4H-silicon carbide, (C_Si + Ga_Si) complex, 4H polytype, charge 0, spin 1/2, on the hexagonal site of Si and the quasi-cubic site of Si, about Cs symmetry, nucleus: C with 3 Si at 1.85 to 1.88 Å and 1 Ga at 1.98 Å, 3.28 Å from the atom with the most spin, mean of 2 alike by HSE06 → isotropic HFCC for ¹³C 6.38 MHz, anisotropic ¹³C HFC A_aniso (A∥ = A_iso + 2A_aniso) 7.39 MHz, net spin within the atom's Voronoi cell 0.067 electrons, spin-up minus spin-down s occupation in the atom's PAW sphere 0.002 electrons, site-projected net spin of p character (PAW sphere) 0.040 electrons